Ge vacancy (V_Ge) near the interface of a coherent Si$_{0.5}$Ge$_{0.5}$ film on Si(001), depth in Si$_{0.5}$Ge$_{0.5}$ = 2.1 Å relative to interface 1, first-shell neighbours 2×Ge, 2×Si | TASK (remark: one site in one model; shallow levels aren't counted) | stable charge with the Fermi level at the VBM of Si0.5Ge0.5: 0.00 e | stable charge with the Fermi level at the CBM of Si0.5Ge0.5: -2 e